DFT results

[ωB97X-D3(BJ)] gas-phase abstraction W((CH3)3CN)2(N(CH3)2)2 + H → W((CH3)3CN)2(CH3NCH2)(N(CH3)2) + H2: entropy change from separated reactants to the transition state on the doublet potential energy surface at 298 K and 1 bar = -90.5 J/(mol K), ΔZPE‡ (doublet, relative to separated reactants) = -5.6 kJ mol⁻¹
[ωB97X-D3(BJ)] the gas-phase protolysis Ta(CH3)3Cl2 + CH3CH2OH → Ta(CH3CH2O)(CH3)2Cl2 + CH4: entropy of activation at 298 K with respect to the free reactants (singlet channel, 1 bar standard state) = -194.1 J/(mol K), ZPE contribution to ΔH‡ relative to the separated reactants on the singlet surface = 1.8 kJ mol⁻¹
[ωB97X-D3(BJ)] gas-phase proton-transfer reaction WOF4 + HBr → WOBrF3 + HF: entropy of activation at 298 K with respect to the free reactants (singlet channel, 1 bar standard state) = -143.9 J/(mol K), ZPE contribution to ΔH‡ relative to the separated reactants on the singlet surface = 2.0 kJ mol⁻¹
[ωB97X-D3(BJ)] vapor-phase oxidative addition (OA) step Pt(CH3)2(CO) + H2O → PtH(CH3)2(OH)(CO): entropy of activation at 298 K with respect to the free reactants (singlet channel, 1 bar standard state) = -154.6 J/(mol K), ZPE contribution to ΔH‡ relative to the separated reactants on the singlet surface = 0.6 kJ mol⁻¹